Relaxed structures from a DFT study of these cases:
- a Si dangling bond (backed by two C and one N) with added Cl near the interface of nitrided SiO2 on 4H-SiC(11-20)
- a Si dangling bond (backed by two C and one N) near the interface of nitrided SiO2 on 4H-SiC(11-20)

They can include metastable forms and reference structures, such as a clean host or a free molecule. Learned potentials proposed many of the starting structures, and made any amorphous part.

A periodic cell (C68ClH3N12O60Si107), relaxed in r2SCAN:
251
Lattice="10.6618 0 0 0 10.0772 0 0.2082 1.0451 27.3764" pbc="T T T"
Si 2.627 0.172 0.598
C 2.721 2.145 0.557
Si 7.988 0.383 0.737
Si 0.974 2.909 0.708
Si 9.94 5.408 0.692
Si 6.203 7.821 0.708
C 6.277 9.69 0.721
Si 6.268 2.852 0.792
Si 4.59 5.29 0.782
Si 0.933 7.852 0.782
N 7.847 2.134 0.922
N 6.213 4.606 0.905
N 0.875 4.66 0.873
N 4.629 7.042 0.905
N 10.013 7.152 0.925
N 0.999 9.614 0.86
C 8.933 4.671 2.13
C 3.609 9.668 2.134
Si 0.072 0.245 2.182
Si 5.363 0.269 2.212
C 0.049 2.138 2.16
Si 3.586 2.755 2.211
Si 8.909 2.779 2.181
C 3.583 4.651 2.227
Si 1.823 5.292 2.222
Si 7.164 5.29 2.204
C 1.878 7.167 2.23
C 7.205 7.178 2.157
Si 3.649 7.761 2.21
Si 8.978 7.809 2.195
C 8.957 9.71 2.167
C 5.344 2.153 2.255
Si 2.714 0.226 3.718
Si 8.065 0.256 3.743
C 2.694 2.126 3.735
Si 0.92 2.762 3.747
Si 9.82 5.289 3.735
Si 6.298 7.806 3.738
C 6.282 9.698 3.737
C 8.063 2.159 3.759
Si 6.27 2.775 3.772
C 0.935 4.655 3.762
C 6.284 4.668 3.766
Si 4.495 5.283 3.769
C 4.517 7.183 3.77
C 9.829 7.191 3.762
Si 0.956 7.802 3.765
C 0.933 9.694 3.751
Si 0.057 0.247 5.293
Si 5.392 0.246 5.28
C 0.048 2.141 5.291
C 5.381 2.142 5.297
Si 3.6 2.758 5.284
Si 8.937 2.769 5.298
C 3.604 4.649 5.297
C 8.938 4.658 5.282
Si 1.826 5.282 5.297
Si 7.163 5.291 5.298
C 1.841 7.179 5.297
C 7.174 7.185 5.282
Si 3.619 7.805 5.296
Si 8.948 7.807 5.295
C 3.611 9.693 5.271
C 8.942 9.696 5.286
C 2.715 2.14 6.827
C 8.046 2.144 6.836
Si 0.939 2.764 6.83
Si 6.269 2.768 6.832
C 0.941 4.652 6.833
C 6.273 4.657 6.834
Si 4.496 5.284 6.833
Si 9.829 5.287 6.825
C 4.503 7.18 6.834
C 9.835 7.181 6.83
Si 0.95 7.804 6.83
Si 6.279 7.806 6.82
C 0.945 9.693 6.835
C 6.275 9.694 6.82
Si 2.72 10.323 6.821
Si 8.053 10.327 6.827
C 5.379 2.143 8.362
C 10.712 2.139 8.368
Si 3.603 2.765 8.372
Si 8.936 2.764 8.376
C 3.606 4.654 8.368
C 8.938 4.653 8.365
Si 1.829 5.284 8.368
Si 7.163 5.288 8.367
C 1.839 7.179 8.362
C 7.17 7.181 8.353
Si 3.614 7.805 8.37
Si 8.946 7.804 8.364
C 3.609 9.695 8.365
C 8.943 9.693 8.366
Si 5.386 10.326 8.356
Si 10.719 10.323 8.379
C 2.711 2.14 9.918
C 8.042 2.141 9.916
Si 0.931 2.759 9.911
Si 6.265 2.769 9.897
C 0.938 4.648 9.904
C 6.273 4.657 9.904
Si 4.498 5.286 9.903
Si 9.823 5.28 9.906
C 4.51 7.183 9.907
C 9.839 7.176 9.896
Si 0.955 7.8 9.898
Si 6.287 7.806 9.89
C 0.947 9.689 9.928
C 6.278 9.694 9.885
Si 2.722 10.322 9.914
Si 8.056 10.324 9.906
C 10.703 2.134 11.447
C 5.381 2.153 11.428
C 3.618 4.661 11.44
Si 1.833 5.272 11.435
Si 7.151 5.291 11.443
C 1.849 7.179 11.42
C 7.179 7.187 11.42
Si 8.965 7.804 11.431
C 8.94 9.696 11.447
Si 5.398 10.328 11.417
Si 3.592 2.769 11.46
Si 8.919 2.751 11.468
C 8.923 4.645 11.451
Si 3.63 7.804 11.451
C 3.611 9.701 11.459
Si 10.718 10.313 11.481
C 2.665 2.148 13.041
C 8.018 2.13 13.046
Si 0.89 2.726 13.016
Si 6.25 2.775 12.985
C 0.93 4.63 12.981
C 6.264 4.665 13.022
Si 4.48 5.293 13.001
Si 9.843 5.287 12.962
C 4.553 7.176 13.012
C 9.888 7.175 12.963
Si 0.996 7.792 12.978
Si 6.319 7.801 12.978
C 6.293 9.696 12.954
Si 2.705 10.34 13.009
Si 8.069 10.302 13.015
C 0.951 9.681 13.081
N 2.015 7.109 14.244
N 10.574 2.008 14.33
N 5.223 2.146 14.26
N 3.49 4.628 14.316
N 7.321 7.142 14.28
Si 1.88 5.374 14.417
Si 8.935 7.82 14.443
N 9.01 9.582 14.353
Si 5.346 10.46 14.372
Si 8.99 2.769 14.542
Si 3.641 2.876 14.471
C 8.996 4.671 14.545
Si 7.239 5.382 14.471
Si 3.593 7.823 14.476
C 3.651 9.688 14.485
Si 10.599 10.332 14.567
H 3.141 10.041 15.392
O 6.354 10.121 15.577
O 0.913 5.158 15.734
H 8.41 2.275 15.81
O 6.47 4.928 15.82
O 9.639 7.111 15.755
Si 9.972 5.498 15.918
O 4.209 7.305 15.887
O 3.14 2.514 15.995
O 0.448 9.896 16.08
O 4.157 4.671 17.124
Si 5.739 5.037 17.239
Si 6.399 10.009 17.157
Si 3.332 3.313 17.411
O 9.513 5.036 17.401
Si 4.637 7.583 17.417
O 5.144 9.104 17.61
O 7.788 9.338 17.57
Si 0.532 9.984 17.713
O 6.406 1.401 17.777
O 5.829 6.551 17.784
O 0.359 1.458 18.106
O 1.894 3.581 18.068
O 6.4 3.984 18.264
O 1.967 9.477 18.269
O 3.389 7.333 18.413
O 4.211 2.492 18.508
O 10.089 9.142 18.567
Si 5.819 2.548 18.722
Si 0.938 2.664 18.998
Si 9.858 5.028 18.98
Si 8.53 9.274 18.997
O 0.395 6.089 19.264
Si 2.745 8.508 19.316
O 10.334 3.557 19.453
O 7.873 8.011 19.762
O 8.609 5.484 19.917
O 8.267 10.576 19.935
O 3.985 9.246 20.038
O 1.822 2.126 20.233
O 6.286 2.294 20.232
O 1.769 7.928 20.472
Si 0.629 6.817 20.697
Si 8.413 6.87 20.759
Si 7.207 1.179 20.963
O 9.876 7.431 21.214
Si 4.582 9.719 21.457
O 6.165 10.102 21.459
Si 2.386 1.805 21.698
O 3.755 0.975 21.795
O 0.996 5.714 21.824
O 7.445 6.64 22.023
O 8.062 1.949 22.108
O 1.194 0.969 22.431
O 2.769 3.146 22.528
O 4.299 8.535 22.522
O 9.709 4.075 22.664
O 7.017 4.219 22.898
Si 8.327 3.264 23.028
Si 0.213 5.138 23.122
Si 6.838 5.788 23.278
O 5.293 6.267 23.557
Si 4.916 7.842 23.841
O 10.219 6.309 24
Si 1.063 10.858 24.032
Si 2.441 3.395 24.094
O 1.353 4.565 24.092
O 6.365 8.486 24.064
O 10.181 10.807 24.444
O 1.887 9.568 24.516
O 8.521 2.777 24.568
O 7.703 5.969 24.647
O 1.813 2.041 24.709
O 7.558 10.501 24.889
O 8.886 8.259 24.964
O 3.678 3.764 25.054
Si 9.104 6.663 25.093
O 3.98 8.2 25.128
Si 8.869 1.318 25.166
Si 7.432 8.926 25.159
Si 2.831 9.164 25.764
Cl 10.723 3.559 26.449
Si 4.056 4.003 26.603
O 9.49 6.226 26.598
O 6.948 8.436 26.618
O 3.378 10.483 26.614
O 9.06 1.191 26.761
O 5.6 3.473 26.842
O 4.118 5.628 26.846
O 1.874 8.369 26.802
H 5.956 11.083 27.201

A periodic cell (C68ClH3N12O60Si107, charge +2), relaxed in r2SCAN:
251
Lattice="10.6618 0 0 0 10.0772 0 0.2082 1.0451 27.3764" pbc="T T T"
Si 2.64 0.173 0.574
C 2.735 2.142 0.555
Si 8.001 0.381 0.716
Si 0.987 2.907 0.694
Si 9.95 5.405 0.673
Si 6.214 7.82 0.687
C 6.288 9.689 0.711
Si 6.282 2.853 0.777
Si 4.601 5.289 0.768
Si 0.944 7.847 0.765
N 7.858 2.132 0.924
N 6.223 4.605 0.904
N 0.885 4.657 0.875
N 4.642 7.039 0.907
N 10.027 7.149 0.924
N 1.015 9.61 0.865
C 8.946 4.67 2.128
C 3.618 9.666 2.133
Si 0.079 0.248 2.167
Si 5.374 0.271 2.192
C 0.062 2.137 2.16
Si 3.594 2.754 2.197
Si 8.92 2.779 2.17
C 3.594 4.651 2.224
Si 1.831 5.29 2.213
Si 7.175 5.291 2.192
C 1.887 7.166 2.23
C 7.213 7.177 2.152
Si 3.659 7.761 2.193
Si 8.989 7.809 2.18
C 8.966 9.707 2.164
C 5.356 2.153 2.252
Si 2.723 0.226 3.701
Si 8.074 0.258 3.727
C 2.703 2.125 3.733
Si 0.924 2.763 3.74
Si 9.824 5.288 3.725
Si 6.307 7.806 3.721
C 6.288 9.697 3.732
C 8.072 2.158 3.757
Si 6.274 2.776 3.763
C 0.945 4.654 3.763
C 6.295 4.668 3.765
Si 4.499 5.282 3.76
C 4.524 7.181 3.769
C 9.836 7.188 3.76
Si 0.965 7.801 3.753
C 0.942 9.691 3.753
Si 0.061 0.249 5.283
Si 5.398 0.249 5.267
C 0.052 2.14 5.291
C 5.386 2.143 5.295
Si 3.599 2.76 5.279
Si 8.934 2.773 5.296
C 3.611 4.649 5.298
C 8.945 4.659 5.282
Si 1.825 5.282 5.295
Si 7.162 5.293 5.294
C 1.845 7.177 5.299
C 7.176 7.185 5.281
Si 3.625 7.806 5.286
Si 8.954 7.809 5.286
C 3.615 9.693 5.272
C 8.944 9.696 5.285
C 2.715 2.141 6.828
C 8.047 2.146 6.838
Si 0.93 2.768 6.834
Si 6.262 2.773 6.833
C 0.942 4.654 6.837
C 6.276 4.659 6.835
Si 4.489 5.287 6.835
Si 9.821 5.291 6.827
C 4.503 7.181 6.838
C 9.834 7.182 6.833
Si 0.952 7.807 6.827
Si 6.283 7.811 6.814
C 0.944 9.693 6.839
C 6.274 9.696 6.82
Si 2.722 10.327 6.815
Si 8.056 10.331 6.821
C 5.375 2.147 8.363
C 10.708 2.142 8.372
Si 3.592 2.771 8.38
Si 8.923 2.77 8.384
C 3.603 4.658 8.372
C 8.935 4.657 8.369
Si 1.817 5.289 8.377
Si 7.152 5.294 8.375
C 1.834 7.181 8.368
C 7.166 7.184 8.357
Si 3.614 7.811 8.372
Si 8.946 7.81 8.366
C 3.603 9.698 8.37
C 8.937 9.696 8.368
Si 5.386 10.332 8.355
Si 10.718 10.328 8.381
C 2.702 2.145 9.923
C 8.034 2.146 9.922
Si 0.916 2.766 9.926
Si 6.25 2.776 9.909
C 0.93 4.653 9.91
C 6.266 4.662 9.909
Si 4.483 5.294 9.916
Si 9.807 5.287 9.92
C 4.502 7.187 9.915
C 9.831 7.18 9.902
Si 0.951 7.807 9.908
Si 6.283 7.814 9.897
C 0.937 9.694 9.936
C 6.269 9.7 9.89
Si 2.717 10.328 9.922
Si 8.052 10.33 9.914
C 5.368 2.159 11.432
C 3.605 4.666 11.446
C 1.838 7.184 11.429
C 7.169 7.192 11.427
Si 8.959 7.812 11.446
Si 5.391 10.335 11.43
C 10.692 2.141 11.456
Si 3.574 2.776 11.48
Si 8.903 2.757 11.487
C 8.914 4.651 11.46
Si 1.815 5.281 11.454
Si 7.134 5.299 11.461
Si 3.622 7.811 11.465
C 3.599 9.707 11.469
C 8.931 9.702 11.453
Si 10.711 10.321 11.498
Si 0.874 2.734 13.039
Si 6.235 2.784 13.002
C 0.918 4.637 12.992
C 6.251 4.673 13.029
Si 4.465 5.303 13.02
Si 9.825 5.295 12.986
C 4.54 7.183 13.018
C 9.876 7.181 12.973
Si 0.985 7.802 12.999
Si 6.308 7.809 12.995
C 6.28 9.703 12.96
Si 2.696 10.348 13.028
Si 8.059 10.309 13.034
C 8.006 2.136 13.055
C 2.653 2.156 13.05
C 0.937 9.689 13.091
N 10.556 2.015 14.338
N 5.206 2.151 14.263
N 3.47 4.634 14.319
N 2.005 7.117 14.252
N 7.311 7.147 14.285
Si 1.864 5.386 14.442
N 9.003 9.587 14.357
Si 5.339 10.465 14.395
Si 3.628 2.881 14.501
Si 7.224 5.388 14.496
Si 3.584 7.829 14.498
Si 8.921 7.827 14.469
C 3.64 9.696 14.499
Si 8.974 2.778 14.568
C 8.981 4.678 14.558
Si 10.592 10.339 14.596
H 3.135 10.046 15.411
O 6.363 10.128 15.578
O 0.895 5.163 15.743
H 8.386 2.274 15.825
O 6.445 4.924 15.824
O 9.63 7.115 15.765
Si 9.955 5.503 15.948
O 4.213 7.293 15.882
O 3.126 2.514 16.009
O 0.448 9.89 16.085
O 4.145 4.664 17.121
Si 6.395 10.008 17.169
Si 5.725 5.032 17.259
Si 3.319 3.313 17.439
O 9.487 5.029 17.412
Si 4.628 7.58 17.425
O 5.128 9.105 17.586
O 7.78 9.331 17.574
Si 0.529 9.981 17.733
O 6.389 1.405 17.772
O 5.822 6.55 17.785
O 0.347 1.458 18.095
O 1.874 3.581 18.07
O 6.393 3.979 18.271
O 1.968 9.481 18.275
O 3.366 7.326 18.393
O 4.202 2.492 18.525
O 10.082 9.13 18.562
Si 5.813 2.542 18.739
Si 0.919 2.658 19.003
Si 9.838 5.019 18.999
Si 8.526 9.264 19.005
O 0.377 6.079 19.264
Si 2.74 8.497 19.319
O 10.311 3.544 19.455
O 7.867 8.002 19.766
O 8.588 5.475 19.927
O 8.267 10.572 19.932
O 4 9.207 20.032
O 1.81 2.116 20.227
O 6.288 2.284 20.241
O 1.759 7.92 20.467
Si 0.622 6.808 20.698
Si 8.404 6.864 20.769
Si 7.209 1.165 20.971
O 9.87 7.418 21.221
Si 4.586 9.701 21.451
O 6.168 10.084 21.458
Si 2.388 1.79 21.685
O 3.755 0.959 21.764
O 1 5.701 21.818
O 7.439 6.634 22.035
O 8.062 1.93 22.119
O 1.2 0.955 22.425
O 2.775 3.128 22.52
O 4.295 8.529 22.528
O 9.709 4.064 22.656
O 7.018 4.204 22.909
Si 8.331 3.252 23.026
Si 0.216 5.122 23.112
Si 6.836 5.772 23.282
O 5.293 6.253 23.57
Si 4.923 7.83 23.835
O 10.227 6.292 23.999
Si 1.071 10.844 24.022
Si 2.441 3.377 24.08
O 1.349 4.542 24.09
O 6.371 8.479 24.058
O 10.192 10.782 24.447
O 1.896 9.555 24.515
O 8.54 2.768 24.571
O 1.819 2.025 24.712
O 7.702 5.96 24.655
O 7.563 10.493 24.91
O 3.678 3.752 25.048
O 8.898 8.248 24.966
Si 9.107 6.651 25.078
O 4.001 8.189 25.139
Si 7.442 8.914 25.145
Si 8.883 1.305 25.154
Si 2.847 9.153 25.747
Cl 10.734 3.553 26.453
Si 4.068 4 26.582
O 9.495 6.218 26.596
O 6.96 8.421 26.614
O 3.391 10.473 26.614
O 9.086 1.189 26.76
O 5.61 3.468 26.839
O 4.124 5.622 26.845
O 1.896 8.362 26.804
H 5.975 11.079 27.184

A periodic cell (C68ClH3N12O60Si107, charge +1, net moment 1 μB), relaxed in r2SCAN:
251
Lattice="10.6618 0 0 0 10.0772 0 0.2082 1.0451 27.3764" pbc="T T T"
Si 2.625 0.174 0.587
C 2.719 2.146 0.556
Si 7.986 0.384 0.728
Si 0.972 2.91 0.7
Si 9.937 5.41 0.683
Si 6.2 7.823 0.699
C 6.274 9.692 0.717
Si 6.266 2.854 0.785
Si 4.587 5.292 0.775
Si 0.93 7.853 0.775
N 7.843 2.136 0.924
N 6.209 4.608 0.905
N 0.871 4.661 0.875
N 4.627 7.043 0.907
N 10.012 7.153 0.925
N 0.997 9.615 0.861
C 8.931 4.673 2.129
C 3.605 9.67 2.133
Si 0.069 0.248 2.175
Si 5.36 0.271 2.204
C 0.046 2.14 2.16
Si 3.581 2.756 2.203
Si 8.906 2.781 2.175
C 3.579 4.653 2.225
Si 1.819 5.294 2.215
Si 7.161 5.293 2.197
C 1.875 7.169 2.23
C 7.201 7.18 2.156
Si 3.646 7.763 2.203
Si 8.975 7.812 2.188
C 8.954 9.712 2.166
C 5.341 2.155 2.255
Si 2.712 0.227 3.711
Si 8.063 0.259 3.736
C 2.691 2.128 3.734
Si 0.915 2.764 3.741
Si 9.815 5.292 3.728
Si 6.296 7.808 3.731
C 6.279 9.7 3.735
C 8.06 2.161 3.759
Si 6.264 2.777 3.766
C 0.932 4.656 3.762
C 6.282 4.67 3.766
Si 4.489 5.284 3.763
C 4.514 7.184 3.77
C 9.826 7.191 3.761
Si 0.954 7.804 3.76
C 0.931 9.695 3.751
Si 0.056 0.248 5.289
Si 5.391 0.248 5.276
C 0.045 2.142 5.292
C 5.378 2.143 5.298
Si 3.593 2.76 5.28
Si 8.929 2.771 5.295
C 3.602 4.65 5.298
C 8.936 4.659 5.283
Si 1.819 5.284 5.294
Si 7.156 5.293 5.294
C 1.838 7.179 5.298
C 7.171 7.186 5.282
Si 3.618 7.806 5.293
Si 8.947 7.81 5.292
C 3.608 9.694 5.271
C 8.938 9.698 5.286
C 2.713 2.14 6.829
C 8.045 2.145 6.839
Si 0.93 2.766 6.83
Si 6.261 2.77 6.831
C 0.939 4.653 6.836
C 6.272 4.658 6.835
Si 4.488 5.285 6.833
Si 9.821 5.289 6.825
C 4.5 7.18 6.836
C 9.832 7.181 6.831
Si 0.95 7.806 6.831
Si 6.28 7.809 6.82
C 0.942 9.693 6.837
C 6.272 9.695 6.821
Si 2.72 10.325 6.821
Si 8.053 10.329 6.826
C 5.378 2.144 8.365
C 10.711 2.139 8.372
Si 3.595 2.766 8.376
Si 8.928 2.766 8.38
C 3.605 4.655 8.371
C 8.937 4.653 8.368
Si 1.822 5.285 8.372
Si 7.156 5.29 8.37
C 1.837 7.178 8.365
C 7.168 7.181 8.356
Si 3.615 7.807 8.375
Si 8.947 7.806 8.368
C 3.606 9.695 8.368
C 8.94 9.693 8.368
Si 5.387 10.328 8.36
Si 10.72 10.324 8.384
C 2.71 2.141 9.922
C 8.041 2.141 9.921
Si 0.925 2.76 9.919
Si 6.259 2.77 9.904
C 0.937 4.648 9.909
C 6.272 4.658 9.908
Si 4.492 5.287 9.91
Si 9.817 5.281 9.913
C 4.508 7.183 9.912
C 9.838 7.175 9.9
Si 0.956 7.801 9.908
Si 6.287 7.808 9.898
C 0.944 9.69 9.933
C 6.276 9.694 9.889
Si 2.723 10.323 9.923
Si 8.056 10.325 9.914
C 5.38 2.153 11.432
C 3.618 4.661 11.445
Si 1.828 5.272 11.446
C 1.849 7.178 11.426
C 7.178 7.186 11.425
Si 8.966 7.805 11.443
Si 5.398 10.329 11.428
C 10.703 2.134 11.454
Si 3.587 2.77 11.472
Si 8.916 2.751 11.479
C 8.923 4.645 11.456
Si 7.147 5.291 11.453
Si 3.631 7.805 11.463
C 3.609 9.701 11.466
C 8.94 9.695 11.451
Si 10.719 10.314 11.494
C 2.665 2.149 13.048
Si 0.889 2.726 13.028
Si 6.249 2.776 12.995
C 0.93 4.63 12.988
C 6.264 4.666 13.027
Si 4.478 5.294 13.012
Si 9.841 5.286 12.975
C 4.553 7.176 13.017
C 9.888 7.174 12.969
Si 0.996 7.794 12.992
Si 6.319 7.802 12.99
C 6.292 9.696 12.958
Si 2.706 10.342 13.023
Si 8.068 10.303 13.028
C 8.018 2.13 13.051
C 0.95 9.681 13.087
N 2.017 7.109 14.249
N 10.573 2.008 14.335
N 5.222 2.145 14.263
N 3.488 4.628 14.32
N 7.322 7.14 14.284
Si 1.88 5.375 14.43
N 9.013 9.581 14.355
Si 5.349 10.46 14.386
Si 3.642 2.876 14.486
Si 7.238 5.38 14.485
Si 3.594 7.822 14.49
Si 8.934 7.819 14.458
C 3.651 9.689 14.494
Si 8.989 2.77 14.555
C 8.995 4.671 14.553
Si 10.602 10.332 14.583
H 3.145 10.04 15.404
O 6.365 10.118 15.579
O 0.911 5.157 15.739
H 8.405 2.269 15.816
O 6.464 4.923 15.824
O 9.642 7.109 15.761
Si 9.971 5.496 15.934
O 4.215 7.297 15.888
O 3.139 2.511 16.002
O 0.451 9.889 16.084
O 4.155 4.665 17.124
Si 6.402 10.006 17.165
Si 5.736 5.032 17.25
Si 3.329 3.31 17.425
O 9.506 5.03 17.408
Si 4.637 7.579 17.425
O 5.142 9.102 17.602
O 7.79 9.335 17.573
Si 0.533 9.98 17.725
O 6.401 1.402 17.773
O 5.83 6.548 17.787
O 0.356 1.457 18.1
O 1.888 3.578 18.069
O 6.4 3.979 18.269
O 1.97 9.476 18.271
O 3.383 7.328 18.408
O 4.21 2.488 18.516
O 10.089 9.135 18.569
Si 5.819 2.542 18.731
Si 0.932 2.659 19
Si 9.851 5.022 18.991
Si 8.531 9.267 19.004
O 0.388 6.084 19.266
Si 2.745 8.502 19.319
O 10.327 3.549 19.456
O 7.87 8.004 19.763
O 8.601 5.478 19.923
O 8.268 10.571 19.938
O 3.992 9.231 20.037
O 1.819 2.116 20.229
O 6.288 2.285 20.236
O 1.765 7.924 20.471
Si 0.625 6.814 20.7
Si 8.409 6.865 20.764
Si 7.208 1.17 20.97
O 9.872 7.426 21.218
Si 4.583 9.711 21.458
O 6.166 10.092 21.463
Si 2.385 1.796 21.694
O 3.754 0.967 21.787
O 0.996 5.709 21.824
O 7.44 6.638 22.029
O 8.062 1.94 22.115
O 1.193 0.962 22.429
O 2.767 3.138 22.524
O 4.293 8.532 22.526
O 9.708 4.071 22.664
O 7.014 4.213 22.902
Si 8.326 3.26 23.029
Si 0.212 5.132 23.12
Si 6.833 5.781 23.279
O 5.289 6.26 23.563
Si 4.913 7.836 23.84
O 10.22 6.303 24.003
Si 1.061 10.853 24.028
Si 2.437 3.387 24.087
O 1.351 4.558 24.093
O 6.362 8.483 24.065
O 10.18 10.798 24.446
O 1.885 9.563 24.517
O 8.524 2.775 24.571
O 7.699 5.965 24.65
O 1.81 2.036 24.711
O 7.554 10.499 24.9
O 8.886 8.255 24.966
O 3.675 3.757 25.051
Si 9.1 6.659 25.086
O 3.983 8.195 25.135
Si 8.87 1.314 25.162
Si 7.432 8.922 25.155
Si 2.832 9.159 25.757
Cl 10.719 3.56 26.45
Si 4.054 4.003 26.593
O 9.484 6.224 26.599
O 6.949 8.431 26.619
O 3.378 10.479 26.616
O 9.065 1.193 26.762
O 5.596 3.473 26.841
O 4.113 5.627 26.846
O 1.877 8.367 26.805
H 5.957 11.083 27.194
